Calculated properties

Sr-Zr co-doped wurtzite AlN with 12.5% Sr and 12.5% Zr on the cation sites (σ = 0, single SQS configuration, Al₃₆Sr₆Zr₆N₄₈) was studied in HSE06 on r2SCAN+rVV10 geometries (remark: this method missed its lab check), where its calculated bandgap (counting any defect levels) equals 2.2 eV. The vacancy–Be complex (V(C)–Be(C)) in cubic diamond (carbon) (charge -1, spin 1/2, about Cs symmetry, nucleus: C with 3 C at 1.51 to 1.53 Å, 2.69 Å from the atom with the most spin, mean of 2 alike) was studied in PBEsol on HSE06 geometries, where its carbon-13 contact hyperfine coupling equals 50.9 MHz, its ¹³C anisotropic hyperfine parameter b (A∥ = a + 2b) equals 10.0 MHz and its site spin magnetisation (Voronoi-cell integration) equals 0.091 electrons. Within harmonic transition-state theory on rev-vdW-DF2, transfer of the cyclo-CCHCHCHCH ligand from the Pt adatom of Pt(cyclo-CCHCHCHCH)* to the Pt(111) surface (remark: this method missed its lab check on barriers; the saddle has no imaginary mode on a rigid slab) is found to have a log10 of the reverse reaction rate per site in s⁻¹ at unit coverages and 300 °C of 10.4. Within a mean-field microkinetic model on r2SCAN+rVV10//rev-vdW-DF2 (worse than guessing on published processes), [CuI]3 + Si₂H₆ thermal ALD of Cu on an Cu(111) substrate (doses: 10 Pa for 2 s then 100 Pa for 10 s, with 5 s purges) (remark: this model missed its lab check; growth may be false or begin too cold, as the functionals may put it too far downhill; no growth of Cu, with solid Cu15Si4 favoured) is found to have a net Cu gain per ALD cycle at a substrate temperature of 200 °C of 0.14 atoms/nm². A Ga atom (bonded to 5 O; 3.30 Å from the defect) at an O vacancy (charge +2; the missing O was bonded to 3 Ga; nearest metals Ga at 1.8 Å, Ga at 1.9 Å, Ga at 3.3 Å, Ga at 3.5 Å and Ga at 3.6 Å) in amorphous In-Ga-O with In:Ga = 1:5 was studied in r²SCAN (remark: not checked against measurements; a learned potential made the glass; includes a lasting rearrangement of the glass; without the cell's charged background, about 0.2 eV higher per unit of positive charge; with the core hole its sign may differ), where its initial-state gallium 1s core-electron binding energy minus its mean value in the film without defects equals 0.05 eV and its Ga 1s binding energy shift without final-state effects, relative to the same atom in the absence of the defect equals -0.16 eV. Within optB88-vdW//rev-vdW-DF2, the OC(O)CFO adsorbate on Ir(100) (remark: the same calculation in rev-vdW-DF2 missed its lab check) is found to have an energy of formation from H₂O(g), CH₄(g), HF(g) and H₂(g) of 3.52 eV. the aqueous cleavage of the Si-N bond of Si(NH2)3-NH2 (a cluster model of silicon nitride) by H3PO4 (4 further explicit waters, etchant at 1 mol/L, associative path) was studied in r2SCAN-D4/SMD//B3LYP-D4 (remark: this method missed its lab check), where its G(TS4) − G(separated reactants) for Si–O bond formation at 25 °C equals -40.5 kJ mol⁻¹, its free energy of the adduct INT4 relative to the isolated reactants at 25 °C equals -108.5 kJ mol⁻¹, its ΔG(TS5) vs. separated reactants (H transfer, 25 °C) equals -80.3 kJ mol⁻¹, its ΔG for forming the fifth intermediate, an adduct, from the separate reactants at 25 °C equals -138.1 kJ mol⁻¹, its Gibbs free energy of TS6 (Si-N bond cleavage) relative to the separated reactants at 25 °C equals -87.5 kJ mol⁻¹ and its ΔG of the product complex vs. separated reactants (25 °C) equals -149.6 kJ mol⁻¹. Within rev-vdW-DF2 on r2SCAN+rVV10 geometries, the reaction Ge-O + CH3OH → Ge-OCH3 + H-O of one molecule with one Ge-O bond in GeO₂ in the amorphous state (site selected for a low-lying product state, Ge–O distance 1.77 Å, first shell of 4 O for the attacked Ge and 2 Ge for the leaving O, Ge–O–Ge = 111°) (remark: the same calculation in r2SCAN+rVV10 missed its lab check on reaction energies; a learned potential made the glass; other bonds change too; the attacked bond doesn't fully break) is found to have a ΔE_r with respect to the isolated gas molecule and the empty glass host (exothermic if < 0) of -0.82 eV. The etch step (*O)2Si(CH3)2 + HF(g) + H2O(g) → (*O)2SiF(CH3) + CH4(g) + H2O(g) (HF replacing CH3, with H2O as the proton's relay) on non-crystalline SiO₂ carrying 4.1 Si-CH₃ moieties per nm² (at the silicon atom that originally has 1.64 and 1.65 Å Si-O bonds and 1.84 and 1.85 Å Si-C bonds, losing the 1.85 Å bond, 1.45 nm² per cell) was studied in transition-state theory on HSE06-D3(BJ)//r2SCAN+rVV10 with a CCSD(T) cluster correction (remark: r2SCAN+rVV10 missed its lab check on barriers; may include the release of crowding strain; one patch of a glass that a learned potential made; one site of one small amorphous model), where its log10(k/s⁻¹) for barrier crossing from the adsorbed state at 25 °C equals -30.2, its log10(k/s⁻¹) for barrier crossing from the adsorbed state at 250 °C equals -12.9 and its log10(k/s⁻¹) for barrier crossing from the adsorbed state at 600 °C equals -3.7. Within HSE, a Te-on-O substitution in monoclinic gallium oxide (charge +1, spin 1/2, on the O site with 3 Ga at a mean 1.91 Å, about Cs symmetry, nucleus: Ga with 5 O at 1.90 to 2.14 Å and 1 Te at 2.53 Å, 2.53 Å from the atom with the most spin, mean of 2 alike) (remark: this charge is never the stable one) is found to have an e²qQ/h for ⁶⁹Ga of -20.3 MHz, an EFG asymmetry (V_xx − V_yy)/V_zz of 0.43, a site spin magnetisation (Voronoi-cell integration) of 0.018 electrons, a l = 0 projected spin population in the atom's PAW sphere of 0.002 electrons, a PAW-sphere p spin population of the atom of 0.003 electrons and a d-orbital spin population in the atom's PAW sphere of 0.004 electrons. rock salt-type GaN:Sr,Zr (4.17% Sr, 4.17% Zr, relative to all cations) (σ = 0, single SQS configuration, Ga₄₄Sr₂Zr₂N₄₈) was studied in HSE06 on r2SCAN+rVV10 geometries (remark: this method missed its lab check), where its calculated bandgap (counting any defect levels) equals 1.8 eV. monolayer NbOI₂ in the NbOI₂-type structure (at +4% strain along the metal-oxygen chain axis with the other axis held, in a form with the cell's two metals shifted opposite ways, on the polar form's lattice) was studied in r2SCAN+rVV10 (remark: not checked against measurements), where its energy difference ΔE (this structure minus the polar one) equals 19.09 meV per 8-atom cell. Within r2SCAN with HSE06 band edges, a Cl-on-P substitution in cubic Al₃InP₄ (space group #215) (alloy with ordered site occupancies) (remark: a further charge may be stable) is found to have a q_max (stable charge states) of 2 e and a minimum stable charge q_min of 0.00 e. the reaction of water with Ge(OH)₃-OSiH₃ (SiGe oxide cluster model) that breaks the Ge–O bond in aqueous solution (1 extra explicit H2O, pure water with no added etchant, stepwise via adduct) was studied in DLPNO-CCSD(T)/CBS//B3LYP-D4 plus ωB97M-V/SMD solvation (remark: this method missed its lab check; the change with temperature is unreliable), where its log10 of the pseudo-first-order Eyring rate constant per bond in s⁻¹ at 80 °C in pure water equals -3.1 and its log10 of the pseudo-first-order Eyring rate constant per bond in s⁻¹ at 160 °C in pure water equals -1.8. Within ωB97M-V/SMD//B3LYP-D4, the first intermediate in the aqueous oxidation of the Si-P bond of SiH2(OH)-PH2 (a cluster model of phosphorus-doped silicon) by H2O2 (3 further explicit waters, etchant at 1 mol/L, multistep oxidation; at this point: adduct) is found to have a charge of the departing P atom in the intrinsic atomic orbital basis of -0.31 e. MoF₆ on clean β-Si₃N₄(0001) (coverage 0.67 per nm², reacted: split into MoF3 (on N) and 3 × F (on Si), 3 Mo-F bonds opened) was studied in RPBE-D3//r2SCAN+rVV10 (remark: not checked against measurements; the surface is metastable, as it has a lower form; other products may be lower), where its energy of reactive adsorption from the gas phase, negative for exothermic adsorption equals -6.48 eV. Vacancy-mediated migration of Ir in hexagonal titanium diboride (TiB₂) (space group #191) (Ti-site substitutional–vacancy pair, vacancy also on the Ti site) was studied in r²SCAN (remark: not checked against measurements; may not be converged with the cell's size), where its solute–vacancy binding energy (positive = attractive) equals 0.87 eV. Within r2SCAN-D4/SMD//B3LYP-D4, aqueous-phase Y–O bond scission by HF + H₃O⁺ in the Y₂O₃ model cluster Y(OH)F(H₂O)-OY(OH)₂(H₂O) (3 more waters included explicitly, 1 mol dm⁻³ etchant with its components already associated, metal first takes up the new ligand) (remark: this method missed its lab check; the change with temperature is unreliable; the metal has fewer neighbors than in many solids, so may react far more easily than its film; the metal may hold too few waters; ωB97M-V's barriers on metals are below measured ones; forms with a further bridge, which can be much lower, were left out) is found to have a log10 of the pseudo-first-order Eyring rate constant per bond in s⁻¹ at 80 °C and 1 mol/L preassociated etchant of 7.1. Al₂O₃/Al₀.₂₅Ga₀.₇₅N(0001) interface with a nearby oxygen vacancy (1.1 Å into the amorphous Al2O3 from interface 1, the Ga face, (0001), of Al0.25Ga0.75N against Al2O3, total charge 0, reaction: the O vacancy + H2 → 2 H on its cations) was studied in RPBE (remark: one path at one site in one model; a doubtful saddle; no saddle lies above both ends; not checked against measurements), where its energy of the transition state relative to the final state equals 1.87 eV. A vanadium-on-Si substitution in 3C-silicon carbide (3C polytype, charge 0, spin 1/2, about D2d symmetry, nucleus: C with 4 Si at 1.88 to 1.89 Å, 4.75 Å from the atom with the most spin, mean of 4 alike) was studied in HSE, where its smallest-magnitude principal component of the carbon-13 HFC tensor equals -0.78 MHz, its A(¹³C) principal value (second largest in magnitude) equals -0.85 MHz, its A(¹³C) principal value (largest in magnitude) equals -1.09 MHz and its core-polarization contribution to the ¹³C isotropic hyperfine coupling constant equals 0.30 MHz. Within r2SCAN+rVV10, the reaction Ga(C2H5)3(g) → Ga(C2H5)2* + C2H5* (dissociative adsorption) at two bonded surface atoms (bare Ge and bare Ge) on Ge(110) surface with its remaining dangling bonds terminated by H (slab model with a 1.36 nm² lateral cell) (remark: not checked against measurements) is found to have an adsorption energy prior to reaction, negative for binding of -0.84 eV and a ΔE_rxn from the separated reactants to the product of -2.18 eV. Within r2SCAN+rVV10//rev-vdW-DF2, Al(C5H5)(N(CH₃)₂)2* decomposition to Al(N(CH₃)₂)2* and C5H5* on the Al/Rh-terminated RhAl(110) slab (remark: the same calculation in rev-vdW-DF2 missed its lab check; an adsorbate's ring lies on the surface, and has nearly left its metal; an earlier saddle may be higher) is found to have an activation energy from the adsorbed reactant of 0.26 eV. Within PBEsol (partly with r2SCAN force constants) + T-matrix and Boltzmann transport, an Au-on-Ga substitution in zinc-blende gallium arsenide (neutral defect with 2 unpaired electrons, concentration 1 × 10²⁰ cm⁻³, T = 300 K, RTA) (remark: the same calculation in r2SCAN missed its lab check; leaves out scattering by the defect's spin or reorientation; rough, as its electronic state depends on the k-points) is found to have a frequency below which phonons contribute 50% of κ_L of 1.9 THz and a phonon MFP at 50% thermal conductivity accumulation of 78 nm. Within LAK on r2SCAN geometries, an O atom (bonded to 4 Zn; 3.19 Å from the defect) at an O vacancy (charge +2; the missing O was bonded to 4 Zn; nearest metals Zn at 1.9 Å, Zn at 2.2 Å, Zn at 2.5 Å, Zn at 2.5 Å and Zn at 3.3 Å) in amorphous In-Zn-O with In:Zn = 1:5 (remark: such values missed their lab check; a learned potential made the glass) is found to have a ¹⁷O quadrupole coupling constant (C_Q) of -1.98 MHz. Within transition-state theory on rev-vdW-DF2//r2SCAN+rVV10, the reaction OH* + H2O2 → OOH* + H2O (surface group's replacement) on hydroxylated anatase TiO2(001), with 4.7 terminal OH per nm² (1.28 nm² cell) (remark: not checked against measurements; a higher saddle may lie on the way; the products lie above the transition state) is found to have a decadic logarithm of the rate per available site in 1/s, from the gas phase over the barrier, at 1 Torr and 100 °C of 2.2, a decadic logarithm of the rate per available site in 1/s, from the gas phase over the barrier, at 1 Torr and 200 °C of 1.9, a decadic logarithm of the rate per available site in 1/s, from the gas phase over the barrier, at 1 Torr and 300 °C of 1.8, a decadic logarithm of the rate per available site in 1/s, from the gas phase over the barrier, at 1 Torr and 400 °C of 1.7, a log10(k/s⁻¹) from the adsorbed state at 100 °C of 4.4 and a log10(k/s⁻¹) from the adsorbed state at 200 °C of 6.2. An O atom (bonded to 1 In, 1 Ga and 1 Zn; 3.04 Å from the defect) at an O vacancy (charge +2; the missing O was bonded to 2 In, 1 Ga and 1 Zn; nearest metals Zn at 2.2 Å, In at 2.3 Å, In at 2.3 Å, Ga at 2.9 Å and Ga at 3.2 Å) in amorphous In-Ga-Zn-O (In:Ga:Zn = 1:3:2) was studied in r²SCAN (remark: not checked against measurements; a learned potential made the glass; without the cell's charged background, about 0.2 eV higher per unit of positive charge; with the core hole its sign may differ), where its initial-state oxygen 1s core-electron binding energy minus its mean value in the film without defects equals 0.05 eV and its O 1s binding energy shift without final-state effects, relative to the same atom in the absence of the defect equals 0.39 eV. the aqueous cleavage of the Si-O bond of Si(OH)2-O in the ring Si(OH)2O(SiH2O)4 (a cluster model of SiO2) by HF2⁻ (3 further explicit waters, etchant at 1 mol/L, associative path) was studied in r2SCAN-D4/SMD//B3LYP-D4 (remark: this method missed its lab check), where its G(adduct intermediate) − G(separated reactants) at 25 °C equals 12.3 kJ mol⁻¹. Within RPBE//rev-vdW-DF2, MoO₂(acac)2 on Mo(321) bearing 5.4 Al per square nanometre (1.67 nm² cell, acac: acetylacetonate) (remark: the same calculation in rev-vdW-DF2 missed its lab check on clean surfaces) is found to have an adsorption energy E_ads (negative = bound) of -2.74 eV. AlH(CH₃)₂(ads) → Al(CH₃)₂(ads) + H(ads) on RuAl(110) with mixed Al/Ru termination was studied in harmonic transition-state theory on RPBE//rev-vdW-DF2 (remark: it probably has a faster way to split), where its decadic logarithm of the forward rate coefficient in s⁻¹ at 200 °C equals 12.5, its decadic logarithm of the forward rate coefficient in s⁻¹ at 300 °C equals 12.9, its decadic logarithm of the forward rate coefficient in s⁻¹ at 400 °C equals 13.1, its log10 of the reverse reaction rate per site in s⁻¹ at unit coverages and 300 °C equals 12.1 and its log10 of the probability of reaction per surface impingement from the gas at 300 °C equals 0.0. Within HSE06 ΔSCF on r2SCAN geometries, a Ga atom (neighbours O at 1.86, 1.91, 1.98 and 2.13 Å; H at 1.66 Å; nearest metal Zn at 3.15 Å; 1.66 Å from the defect) at an O vacancy holding two H (charge 0; as two H on metals; the missing O was bonded to 2 In, 1 Ga and 1 Zn; nearest metals In at 2.0 Å, In at 2.2 Å, Ga at 2.3 Å, Zn at 2.8 Å and Ga at 3.3 Å) in amorphous In-Ga-Zn-O (In:Ga:Zn = 3:1:2) (remark: not checked against measurements; a learned potential made the glass; includes a lasting rearrangement of the glass) is found to have a Ga 2p core-level binding energy shift relative to the Ga average in the defect-free film of 0.06 eV. Within HSE06 on r2SCAN geometries, a Zn atom (bonded to 4 O; 2.38 Å from the defect) at interstitial H (charge +1; as a hydroxyl; nearest metals Zn at 2.3 Å, Zn at 2.4 Å, Zn at 2.4 Å, Ga at 2.6 Å and Zn at 3.1 Å) in amorphous Ga-Zn-O with Ga:Zn = 1:5 (remark: such values missed their lab check; a learned potential made the glass; includes a lasting rearrangement of the glass) is found to have a nuclear quadrupole coupling constant C_Q of ⁶⁷Zn of 10.3 MHz. An interstitial Zn atom in cubic CdMg₃Te₄ (space group #215) (alloy with ordered site occupancies, growth conditions best suited to forming the defect, μ_Zn − μ_Zn(elemental) = -0.04 eV) was studied in r2SCAN+rVV10 with HSE06 band edges (remark: a lower state may be missing; not checked against measurements), where its formation energy at the VBM for charge state +2 equals -1.40 eV, its formation energy at the VBM for charge state +1 equals 0.28 eV, its formation energy at the VBM for charge state 0 equals 1.85 eV, its formation energy at the VBM for charge state -1 equals 5.12 eV and its formation energy ΔE_f with the Fermi level at the center of the bandgap equals 1.35 eV.